{"compound": "amorphous La2Si2O7 network", "system": "reaction Si-O + H2 → Si-H + H-O of one molecule with one Si-O bond, one site selected for a low-lying product, d(Si–O) = 1.64 Å, attacked Si with 4 O neighbors, leaving O with 1 Si and 2 La, ∠ at O = 96° and 108° from this bond", "method": "PBE0-D3(BJ) on r2SCAN+rVV10 geometries", "remark": "not checked against measurements; a learned potential made the glass; other bonds change too; the search is unsure in glasses with a metal", "pre-reactive complex energy relative to the separated reactants (free molecule and empty glass) [eV]": 0.13}
{"compound": "AlH3(N(CH3)3) adsorbed on Al-terminated Al3Ta(110) precovered with 8.6 CH3O per nm²", "system": "in-plane cell area 1.4 nm²", "method": "RPBE//rev-vdW-DF2", "remark": "the same calculation in rev-vdW-DF2 missed its lab check on clean surfaces; an adsorbed state may be short-lived; it may split as it lands; the layer has a lower arrangement that the search missed; it binds differently on the clean surface", "ΔE_ads relative to the clean surface (positive = weaker adsorption) [eV]": 0.93}
{"compound": "β-Si3N4(0001) with NH2 and NH coverages of 6.0 and 6.0 nm⁻²", "system": "etch step (*N)2Si(OH)2 + HF(g) → (*N)SiF(OH)2 + *NH (HF breaking the Si-N back bond; once the site has reacted with 1 H2O; the site also has a dative bond to *NH2), simulation cell of 1.50 nm²", "method": "HSE06-D3(BJ)//r2SCAN+rVV10 with a ωB97M-V cluster correction", "remark": "r2SCAN+rVV10 missed its lab check on barriers; a higher saddle may lie on the way; a lower path may exist; includes the relief of any strain from the step before; other bonds change too", "reverse activation barrier [eV]": 2.43}
{"compound": "wurtzite beryllium oxide", "space_group": "No. 186", "system": "interstitial Ar", "method": "DFT (r2SCAN)", "nearest-neighbour Ar–Be distance, charge state 0 [Å]": 1.80, "nearest-neighbour Ar–Be distance, charge state -2 [Å]": 1.99, "nearest-neighbour Ar–Be distance, charge state -4 [Å]": 1.85}
{"compound": "V2N (divanadium nitride)", "space_group": "No. 162", "system": "B_i migration, fastest diffusion direction, in the (001) plane, p(B2H6) = p(H2) = 1 bar, assuming a dilute solution and no compound formation", "method": "r2SCAN+rVV10 + harmonic transition-state theory on rescaled r2SCAN geometries and vibrations", "remark": "not checked against measurements; the lowest interstitial has a host atom off its site, which may take a high barrier to reach; in the undisturbed crystal it would dissolve less, bind to vacancies more strongly and perhaps move faster; one saddle of the network is mostly a move of host atoms, with an assumed prefactor; beyond the dilute limit, so only a formal value", "base-10 logarithm of the permeability in atoms per meter per second at 100 °C": -11.4, "base-10 logarithm of the permeability in atoms per meter per second at 400 °C": 5.9, "base-10 logarithm of the permeability in atoms per meter per second at 800 °C": 14.0}
{"compound": "amorphous gallium zinc oxide with an atomic Ga:Zn ratio of 1:5", "system": "Zn atom (bonded to 4 O; to 5 O without the defect; 2.28 Å from the defect) at an O vacancy holding one H (charge -1; as H on metal; the missing O was bonded to 1 Ga and 3 Zn; nearest metals Ga at 1.7 Å, Zn at 1.8 Å, Zn at 2.3 Å, Zn at 2.6 Å and Zn at 3.1 Å)", "method": "LAK on r2SCAN geometries", "remark": "such values missed their lab check; a learned potential made the glass; it may ionize in a larger cell; metals trap two of the electrons, and in HSE06 such forms are almost never as stable as charge +1", "⁶⁷Zn quadrupole coupling constant (C_Q) [MHz]": 23.2}
{"compound": "polar o-Hf0.5Zr0.5O2 with 6.25% of the cations replaced by Mg and 3.12% of the O sites left vacant as compensation", "system": "(001) thin film, +2% epitaxial strain, one Hf15Zr15Mg2O62 SQS supercell, lowest unconstrained path found for ferroelectric switching of 32 f.u.", "method": "DFT-PBEsol", "remark": "not checked against measurements", "ferroelectric switching barrier [meV per formula unit]": 19.8}
{"compound": "gaseous P(iPr)3", "system": "name: triisopropylphosphine", "method": "binary-encounter-Bethe (BEB) theory on G0W0 levels//ωB97X-D3(BJ)", "remark": "not checked against measurements", "Maxwell-averaged electron ionisation rate coefficient ⟨σv⟩ at T_e = 2 eV [m³/s]": 9.6e-16, "Maxwell-averaged electron ionisation rate coefficient ⟨σv⟩ at T_e = 3 eV [m³/s]": 7e-15, "Maxwell-averaged electron ionisation rate coefficient ⟨σv⟩ at T_e = 5 eV [m³/s]": 4.4e-14, "Maxwell-averaged electron ionisation rate coefficient ⟨σv⟩ at T_e = 10 eV [m³/s]": 2.2e-13}
{"compound": "amorphous indium gallium oxide with an atomic In:Ga ratio of 1:2", "system": "O atom (bonded to 1 In and 2 Ga; 3.72 Å from the defect) at interstitial H (charge -1; as a hydroxyl; nearest metals Ga at 2.5 Å, In at 2.7 Å, Ga at 2.8 Å, Ga at 3.0 Å and In at 3.1 Å)", "method": "DFT (r2SCAN)", "remark": "such values missed their lab check; a learned potential made the glass; metals trap two of the electrons, and in HSE06 such forms are almost never as stable as charge +1", "¹⁷O quadrupole coupling constant (C_Q) [MHz]": 5.62, "quadrupolar asymmetry parameter η_Q": 0.20}
{"compound": "TiN(111), with a full layer of NH in the places of the next N", "system": "reaction N-TiF3* + NH3 → N-TiF2(NH2)* + HF (co-reactant's ligand exchange; following N-H* + TiF4 → N-TiF3* + HF; the grafted Ti is bonded to one N of the surface), 0.93 nm² cell", "method": "r2SCAN+rVV10", "remark": "not checked against measurements", "E_ads of the unreacted molecule (negative = bound) [eV]": -0.56, "net reaction energy including product desorption, from separated reactants to separated products [eV]": 1.31, "product-complex energy relative to the separated reactants (products adsorbed, not yet desorbed) [eV]": 0.62, "energy required to desorb the gaseous product [eV]": 0.69}
{"compound": "RuSi (ruthenium monosilicide)", "space_group": "No. 221", "system": "dissolved Sn, Δμ_i ≤ 0 and vacancy E_f ≥ 0 as the only bounds on the rich limits, no limits from other compounds", "method": "optB86b-vdW on r2SCAN geometries", "remark": "not checked against measurements", "activation energy for interstitial diffusion at equilibrium under Ru-rich conditions, referenced to the most stable site [eV]": 9.08, "activation energy for interstitial diffusion at equilibrium under Si-rich conditions, referenced to the most stable site [eV]": 8.48}
{"compound": "amorphous In-Ga-Zn-O (In:Ga:Zn = 10:1:1)", "system": "6 Zn atoms, pristine structure from quench run 5", "method": "LAK on r2SCAN geometries", "remark": "such values missed their lab check; a learned potential made the glass", "mean absolute C_Q(⁶⁷Zn) (all sites) [MHz]": 20.7, "mean absolute value of C_Q (e²qQ/h) for ⁶⁷Zn in the 3 ZnO4 polyhedra [MHz]": 21.1, "mean absolute value of C_Q (e²qQ/h) for ⁶⁷Zn in the 3 ZnO5 polyhedra [MHz]": 20.2}
{"compound": "TiSi2", "space_group": "Fddd", "system": "C54 structure, axes b < a < c, in uniaxial strain normal to (010), lateral lattice held", "method": "DFT-PBEsol", "remark": "past the first instability in r2SCAN", "true axial stress σ_t under 18% tensile strain [GPa]": 30.1, "true axial stress σ_t under 21% tensile strain [GPa]": 30.2, "true axial stress σ_t under 24% tensile strain [GPa]": 29.6, "true axial stress σ_t under 27% tensile strain [GPa]": 28.8}
{"compound": "diamond-cubic Ge", "space_group": "Fd-3m", "system": "interstitial C, at the measured lattice, charge +1, spin 1/2, about C2v symmetry, nucleus: Ge with 4 Ge at 2.43 to 2.45 Å, 5.54 Å from the atom with the most spin, mean of 4 alike", "method": "hybrid DFT (HSE06)", "remark": "the isotropic part lacks core polarization", "smallest-magnitude principal value of the ⁷³Ge hyperfine tensor [MHz]": -2.46, "germanium-73 hyperfine tensor eigenvalue with the middle absolute value [MHz]": -2.56, "largest-magnitude principal value of the ⁷³Ge hyperfine tensor [MHz]": -4.34}
{"compound": "zinc-blende indium phosphide", "space_group": "No. 216", "system": "pair made of O substituting for P and N substituting for P, charge 0, spin 1/2, about Cs symmetry, nucleus: In with 4 P at 2.56 Å, 4.25 Å from the atom with the most spin, mean of 2 alike", "method": "DD-PBE0 on HSE06 geometries", "N↑ − N↓ in the atom's Voronoi cell [electrons]": 0.014}
{"compound": "bare, unpassivated (-111) surface of the monoclinic polymorph of HfO2", "system": "O atom (in C9H21O3Ti; bonded to C and Ti) of the adsorbed product of the step Ti(OiPr)4 → Ti(OiPr)3* + OiPr*, surface coverage 0.76 nm⁻²", "method": "HSE06 ΔSCF on r2SCAN+rVV10 geometries", "remark": "not checked against measurements; the product may have lower forms", "O 1s XPS binding-energy shift w.r.t. O bonded to C and Ti in gas-phase Ti[OCH(CH3)2]4 [eV]": 0.35}